DFT results

When a neutral Te vacancy (site 6 of 8) in Be4CdZn3Te8 (P3m1) (48-atom cell) is calculated with DD-RSH-CAM, the calculated largest energy gap near the Fermi level is 2.277 eV and the calculated highest occupied to lowest unoccupied eigenvalue gap is 2.277 eV.
We ran GW (G0W0@r2SCAN) on Ga substituting for C in CN (Pnnm) (1 in 32) and found that its calculated largest energy gap near the Fermi level is 3.247 eV and its calculated highest occupied to lowest unoccupied eigenvalue gap is 1.207 eV.